Simulation summary

When Si<sub>3</sub>GeSn<sub>2</sub> in #44 (+2% axial strain along [010] at fixed cross-section) is calculated with GFN1-xTB (tight binding), the E<sub>strain</sub> is 3.608 meV per atom and the longitudinal stress in uniaxial tension (+) or compression (−) is 2.221 GPa.
We ran r2SCAN+D3(BJ) on ordered WSe<sub>0.25</sub>Te<sub>1.75</sub> in #6 (+4.5% biaxial (001) strain at constant perpendicular cell length) and found that its DOS within ~0.4 eV of E<sub>F</sub> is 0.299 states/eV per atom, its E<sub>strain</sub> is 56.01 meV per atom and its mean in-plane normal stress in the tension-positive convention is 7.048 GPa.